When As2 Bi2 Nb3 Ta1 (Cm, monoclinic) is calculated with GGA-PBEsol, the calculated Eg is 0.00 eV.
We ran B3LYP on Ga2 In1 N5 Sc2 (P-1, triclinic) (P-1 ordered phase, 56% dissimilar pairs) and found that its calculated Eg is 3.39 eV.
When H8 Si1 (I-4m2, tetragonal) (external pressure of 1 GPa) is calculated with DD-RSH-CAM, the calculated Eg is 10.74 eV.
When Ba1 Ge1 O6 Os1 (P312, trigonal) is calculated with evGW@r2SCAN (remark: doubtful), the calculated Eg is 1.62 eV.
We ran rMS-RPBEl on Ge1 Ir1 La2 (P2_1/m, monoclinic) and found that its calculated Eg is 0.00 eV.
When Bi2 Ge2 O7 (Fd-3m, cubic) (+2.4% [001] uniaxial strain, lateral dimensions fixed) is calculated with DD-r2SCANH, the calculated Eg is 4.03 eV.
When Ag2 Cu2 Ni3 (C2/m, monoclinic) is calculated with SOGGA, the calculated Eg is 0.00 eV.
We ran B1WC on O4 Si1 Sn1 (Cmmm, orthorhombic) and found that its calculated Eg is 3.96 eV.